Calculated properties

Compound	Space group	System	Functional	Remark	Result
ordered TaSi0.5Ge1.5	Amm2	-	LDA	doubtful: it includes the strain energy of another functional's geometry	energy of mixing from TaGe2 and TaSi2 in the I4/mmm structure 14.20 meV/atom
Nb5TaC3	R3	neutral niobium-site vacancy (V(Nb)) (site 3 of 3), supercell size: 36 atoms, reference: pure elements	PBEsol	-	formation energy 5.19 eV
LaGeI	P-3m1	neutral oxygen interstitial (O(i)), 24 atoms per supercell	r²SCAN+D3(BJ)	-	density of states within about 0.4 eV of the Fermi level 0.233 states/eV per atom
CaAlF6	Fm-3m	(001) surface, 12.1 Å film	r²SCAN	-	work function 9.69 eV